The (100) facet of orthorhombic calcium lutetium oxide (CaLu<sub>2</sub>O<sub>4</sub>) (Pnma) (Ca termination above O) was studied in DFT (r2SCAN), where its vertical relaxation of surface calcium (negative towards the centre of the slab) equals -0.29 angstrom.

Within DFT (r2SCAN), the (001) facet of tetragonal scandium nickel phosphide (ScNi<sub>2</sub>P<sub>2</sub>) (I4/mmm) (a half-occupied layer of Sc termination above P) is found to have an azimuthally averaged tensile surface stress of 1.7 N/m.

Within r2SCAN+rVV10, the interchange of one As atom and one Sn atom in orthorhombic strontium tin arsenide (Sr<sub>5</sub>Sn<sub>2</sub>As<sub>6</sub>) (Pbam) (charge: 0) is found to have a formation energy of a close antisite pair of 2.10 eV.

Within DFT (r2SCAN), the (001) surface of Hf3SiO8 (I-42m) (ending in 2 O over HfSi, from the bulk band edges) is found to have an E<sub>vac</sub> − E<sub>VBM</sub> of 8.0 eV.